Calculated properties

* Ni2Co5CuAl8 [Amm2]: r²SCAN density of states N(E) averaged over approximately E_F ± 0.4 eV 0.327 states/eV per atom, spin polarization near the Fermi level 14.35 %, largest atomic spin magnetic moment 0.921 Bohr magnetons, ΔE_mix vs. Cmmm NiCu₃Al₄ and Cmmm NiCo₃Al₄ -18.70 meV per atom